First-principles data

formula, symmetry, method, electron effective mass [m_e]
thallium lanthanum cerium selenide (Tl₄La₃CeSe₈), "R3̄m, #166", r2SCAN+rVV10, 8.90
Ca₂BiO₂(AsO₄), "Cmc2₁, #36", r2SCAN, 0.91
CsSbH₂Cl₈, "P1̄, #2", r2SCAN+rVV10, 2.70
lithium uranium tin sulfide (Li₃USn₂S₆), "C2/m, #12", r2SCAN, 9.00
SrLaAgTe2S, Cmcm, r2SCAN+rVV10, 0.63
GeBr₃Cl, "Pmn2₁, #31", r2SCAN+rVV10, 2.20
Rb2LiBP2, C2/m, r2SCAN+rVV10, 0.69
RbKSe2, P-62m, r2SCAN+rVV10, 0.38
intermetallic Ta₂RuPdSn₂, "I4̄2d, #122", r2SCAN, 0.89
HgAl2O4, I-4, r2SCAN, 0.40
C₃₃H₂₀, "I4̄, #82", r2SCAN+rVV10, 5.00
C₈H₂₀AlN₃, "P1̄, #2", r2SCAN+rVV10, 0.86